Simulation summary

Crystal	Space group	Method	IP [eV]
cubic spinel Zn2GeO4(100) surface	-	r2SCAN meta-GGA	7.62
SrCdB2O5(110) surface	C2/c	r2SCAN meta-GGA	5.86